Calculated properties

Q: What does rVV10 give for MnFeS2 [P-4m2] (remark: doubtful)?
A: The lowest optical phonon at the zone centre (negative if imaginary) is 178.1 cm⁻¹.

Q: What does HSE06+D3(BJ) give for AuGaSSe [P63mc, No. 186]?
A: The density of states within about 0.2 eV of the Fermi level is 0.558 states/eV per atom.

Task: estimate the TASK result for LaAu4Sn [P6/mmm].
Answer: density of states within about 0.2 eV of the Fermi level 0.405 states/eV per atom

Q: What does GGA-PBEsol give for K2SeO3 [P-3m1, No. 164]?
A: The highest zone-centre vibration of the computed cell is 812.5 cm⁻¹.

Task: estimate the GGA-PBEsol result for Mg3BN3 [P4/mmm, No. 123].
Answer: elastic constant C33 271.4 GPa, elastic constant C44 20.89 GPa, Poisson's ratio (Hill average) 0.313, longitudinal speed of sound in a polycrystal 8.228 km/s, transverse speed of sound in a polycrystal 4.292 km/s and elastic Debye temperature 649.9 K

Q: What does AM05 give for intermetallic Ag3Au2Sn [C2, No. 5]?
A: The volume is 18 Å³/atom.

Q: What does PET-MAD-S 1.6 (machine-learned potential) give for Hf2InC MAX phase (at a pressure of 8 GPa)?
A: The volume is 17 Å³/atom.

Task: estimate the evGW0@r²SCAN result for CuInAl3GaO8 [R3m, No. 160] (remark: doubtful: a single step from semilocal orbitals may not be sound here).
Answer: computed band gap 1.4 eV